Calculated properties

With r²SCAN, we obtain for ordered PbSnSe0.5Te1.5 in R3m (under biaxial strain of +1% in the (0001) plane) an energy difference ΔE with respect to the unstrained lattice of 1.959 meV atom⁻¹ and a mean in-plane stress σ∥ (positive = tensile) of 0.705 GPa.

Calculations on RhMnTiGe in F-43m (under biaxial strain of +0.8% in the (001) plane) with DFT-LDA yield an energy difference ΔE with respect to the unstrained lattice of 2.119 meV atom⁻¹ and a mean in-plane stress σ∥ (positive = tensile) of 3.356 GPa.

Calculations on Al4W2Nb5Ti in I4mm (shear strain of +2.4% between the [110] and [001] directions) with MACE-MPA-0 (machine-learned potential) (remark: doubtful: the cells may differ in a second way, such as a distortion that only some of them made, so their differences needn't come from the stated change) yield an energy difference ΔE with respect to the unstrained lattice of -8.761 meV atom⁻¹.

With r²SCAN, we obtain for HgCu2SiSTe2Se in Cm (shear strain of +1.2% between the [001] and [010] directions) an energy difference ΔE with respect to the unstrained lattice of 0.297 meV atom⁻¹ and a tangential stress of 0.324 GPa.